First-principles data

* wurtzite aluminum nitride (P6_3mc), substitutional palladium on the aluminum site (Pd_Al), 1E20 defects/cc, defect charge -3, free-carrier scattering off: PBEsol (partly with r²SCAN force constants) + T-matrix and Boltzmann transport (remark: the same calculation in r2SCAN missed its lab check on dopants that give free carriers; the defect's scattering is probably a little low; from a small supercell, whose images affect the defect strongly; rough, as an atom is too loosely held to be harmonic) mean phonon relaxation rate due to defect scattering at 2 THz 3.2 ns⁻¹, mean phonon relaxation rate due to defect scattering at 3 THz 97 ns⁻¹, mean phonon relaxation rate due to defect scattering at 4 THz 75 ns⁻¹, mean phonon relaxation rate due to defect scattering at 6 THz 230 ns⁻¹, mean phonon relaxation rate due to defect scattering at 8 THz 200 ns⁻¹, mean phonon relaxation rate due to defect scattering at 12 THz 180 ns⁻¹
* HfZrO4 (Pc), F on O's site next to W on Hf's site, polar orthorhombic phase, Hf and Zr in alternate (001) planes, charge 0, spin 3/2, on the O site with 2 Hf and 1 Zr at a mean 2.11 Å, about C1 symmetry, nucleus: O with 2 Zr at 2.12 to 2.25 Å, 1 W at 2.16 Å and 1 Hf at 2.23 Å, 2.16 Å from the atom with the most spin: HSE06 oxygen-17 hyperfine interaction tensor eigenvalue closest to zero 0.71 MHz, intermediate-magnitude principal value of the ¹⁷O hyperfine tensor -3.49 MHz, ¹⁷O principal hyperfine coupling constant (largest in magnitude) -5.13 MHz, A_iso^core(¹⁷O) 1.37 MHz
* protonolysis reaction TaF5(g) + CH3CH2OH(g) → Ta(CH3CH2O)F4(g) + HF(g): transition-state theory with Eckart tunneling on PW6B95-D3(BJ)//ωB97X-D3(BJ) (remark: the same calculation in ωB97M-V missed its lab check on rates; overstated, as the saddle lies below the reactants) log10 of the high-pressure-limit rate constant (cm³ molecule⁻¹ s⁻¹) at 100 °C -13.5, log10 of the high-pressure-limit rate constant (cm³ molecule⁻¹ s⁻¹) at 200 °C -13.7, log10 of the high-pressure-limit rate constant (cm³ molecule⁻¹ s⁻¹) at 300 °C -13.9, log10 of the high-pressure-limit rate constant (cm³ molecule⁻¹ s⁻¹) at 400 °C -13.9
* reaction Al(iPr-amd)(CH3)* → Al(iPr-amd)* + CH3* on Al-terminated Ni2Al3(10-11), iPr-amd: N,N'-diisopropylacetamidinate: r²SCAN+rVV10//rev-vdW-DF2 (remark: this method puts whole depositions too far uphill) reaction energy at infinite separation of the adsorbed species 0.46 eV